| crystal | symmetry | case | method | remark | result |
|---|---|---|---|---|---|
| Zr3O (zirconium oxide) | - | (11-20)-oriented film, ~11 Å thick, outermost Zr replaced by Sn | HSE06 hybrid DFT | - | WF 4.7 eV |
| rhombohedral intermetallic BaRh2Zn(11-20) | R-3m | t_film = 11.1 Å | r2SCAN meta-GGA | - | E_surf 1.1 J/m2 |
| rhombohedral Pt6Al3In5Si (platinum aluminum indium silicide) | R3 | - | DFT-LDA | doubtful: it includes the strain energy of another functional's geometry | ΔH_f -0.6 eV atom⁻¹ |
| orthorhombic intermetallic Au2Ag5Al | Pbam | - | HSE06 hybrid DFT | - | near-Fermi-level density of states (DOS, window half-width ≈ 0.4 eV) 0.245 states/eV per atom |
| Ga4PAs2Sb | Pm | neutral Sb vacancy, 32-atom cell | DFT-LDA | doubtful | total spin moment per cell 0.323 μ_B; maximum spin magnetic moment on a single atom 0.096 μ_B |
| zinc-blende copper(I) iodide(110) | - | t_film = 12.6 Å | PET-MAD-S 1.6 (machine-learned potential) | - | E_surf 0.2 J/m2 |
| Cs3CdCl5 | I4/mcm | neutral Cs vacancy (8-fold site), 36-atom cell | r2SCAN meta-GGA | - | total spin moment per cell 1 μ_B; maximum spin magnetic moment on a single atom 0.301 μ_B |
| CoNb2Se6 | C2/m | - | rev-vdW-DF2 | - | ΔH_f -0.6 eV atom⁻¹ |